Computed values

| Formula | Space group | Method | Remark | Formation energy per atom [eV per atom] |
|---|---|---|---|---|
| Al$_{3}$GaS$_{2}$Te$_{4}$ | P1 | DFT (r2SCAN) | - | -0.70 |
| cesium hexafluoroaurate | R$\bar{3}$m | DFT (LDA) | doubtful: it includes the strain energy of another functional's geometry | -1.70 |
| Al$_{2}$Tl$_{2}$TeSe$_{3}$ | P3m1 | optPBE-vdW | - | -0.62 |
| Ni$_{2}$AlSi (nickel aluminum silicide) | Fm$\bar{3}$m | hybrid DFT (HSE06) | - | -0.60 |
| GaAlBAs$_{3}$ | Imm2 | MACE-MPA-0 (machine-learned potential) | - | -0.11 |
| SnPbGe10 | Cm | DFT (r2SCAN) | - | 0.09 |
| Pd4CuGaAs | P4/mmm, tetragonal | optB88-vdW | doubtful: it includes the strain energy of another functional's geometry | -0.36 |
| Cd$_{2}$Zn$_{2}$SSe$_{3}$ | Amm2 | PET-MAD-S 1.6 (machine-learned potential) | - | -0.83 |
| In$_{4}$P$_{2}$AsSb | P3m1 | DFT-PBEsol | - | -0.13 |
| TiMoSi$_{2}$ (titanium molybdenum silicide) | Pmm2 | r²SCAN+rVV10 | - | -0.39 |
| Ba-Sr-Pd-Pt compound Ba$_{4}$Sr$_{6}$PdPt | C2/m | WC | - | -0.23 |
| CdHg$_{3}$S$_{3}$Te | Pmn2$_{1}$ | DFT (LDA) | - | -0.31 |
| Ca2ZnTe2S | Immm | SevenNet-0 (machine-learned potential) | - | -1.28 |
| Ti-Zr compound TiZr$_{2}$ | I4/mmm | DFT (LDA) | doubtful: it includes the strain energy of another functional's geometry | 0.09 |
| BaAuAs (barium gold arsenide) | P$\bar{6}$m2 | RPA@r²SCAN | - | -1.00 |
| Cd6TeS4Se | Cm | AM05 | doubtful: it includes the strain energy of another functional's geometry | -0.56 |